Calculated properties

CH3C(C)N/Mo(321) was studied in RPBE//rev-vdW-DF2 (remark: the same calculation in rev-vdW-DF2 missed its lab check), where its formation energy relative to CH4(g), NH3(g) and H2(g) equals 2.79 eV.
Within DFT-r2SCAN, interstitial oxygen in amorphous indium zinc oxide (In:Zn = 1:3) (at a site where it rests at charge 0 as a peroxide ion, with O bonded to Zn at 1.94 Å, Zn at 2.08 Å, Zn at 2.15 Å, and O bonded to Zn at 1.99 Å, Zn at 2.14 Å, Zn at 2.29 Å, Fermi level at the conduction band minimum, against ½O2) (remark: a learned potential made the glass; not checked against measurements, and a related check on crystals missed; one site in one model; includes a lasting rearrangement of the glass) is found to have a charged-state formation energy (q = -2) of -0.11 eV.